Simulation summary

Crystal & Symmetry & System & Functional & Remark & Isotropic ²⁹Si hyperfine coupling a [MHz] & Axial ²⁹Si hyperfine coupling b (A∥ = a + 2b) [MHz] \\
\hline
4H-SiC & P63mc & Mg on Si's site next to vanadium (V, which isn't a vacancy) on Si's site, 4H polytype, charge -2, spin 1/2, on the quasi-cubic site of Si and the quasi-cubic site of Si, about C1 symmetry, nucleus: Si with 4 C at 1.85 to 1.89 Å, 3.1 Å from the atom with the most spin & DD-PBE0 on HSE06 geometries & the isotropic part lacks core polarization & -27.5 & -1.55 \\
diamond cubic Si & - & substitutional sulfur (S_Si), charge +1, spin 1/2, about Td symmetry, nucleus: Si with 3 Si at 2.34 Å and 1 S at 2.44 Å, with the most spin, mean of 4 alike & PBEsol on HSE06 geometries & the isotropic part lacks core polarization & -19.2 & -10.1 \\